Computed values

With DFT-r2SCAN, we obtain for a Zn atom (bonded to 4 O at 1.98 to 2.04 Å) (the higher in coupling of 2 such) in amorphous Ga-Zn oxide (Ga:Zn = 1:5) (defect-free, quenched sample 6) (remark: such values missed their lab check; a learned potential made the glass) a ⁶⁷Zn NMR quadrupolar coupling parameter C_Q of 36.6 MHz and a quadrupolar asymmetry parameter η_Q of 0.18.